Computed values

formula & space group & functional & N(E) within ~0.2 eV of E_F [states/eV per atom] \\
\hline
Ba3SrZn2Bi2Sb2 & Pm, no. 6 & DFT (LDA) & 0.124 \\